Calculated properties

## dissociation of [InCl2(H2O)4]⁺ into [InCl2(OH)(H2O)3] and H⁺ in aqueous solution
r2SCAN-D4/SMD//B3LYP-D4 with 12 explicit outer waters results
remark: the same calculation in ωB97M-V/SMD missed its lab check; the method's mean absolute error on like measurements is 2.6 log units
pKa (25 °C): 6.1

## acid dissociation equilibrium [In(C2H3N3)(H2O)5]³⁺ ⇌ [In(C2H3N3)(OH)(H2O)4]²⁺ + H⁺ in water, ligand, in any protonation state: 1,2,4-triazole
ωB97M-V/SMD//B3LYP-D4 with 12 explicit outer waters plus a DLPNO-CCSD(T) correction found without them results
remark: the same calculation in ωB97M-V/SMD missed its lab check; the method's mean absolute error on like measurements is 1.9 log units; a structure keeps a stray imaginary mode
pKa (25 °C): 3.3